First-principles data

Task: estimate the r2SCAN result for Sc8SbAs3Te4 (R-3m).
Answer: B_0 75 GPa

Task: estimate the r2SCAN+rVV10 result for C16H20F12O4 (P-1).
Answer: occupation n_2p per F atom 5.3 and DOS-weighted average of E − E_VBM over occupied F 2p states -5.40 eV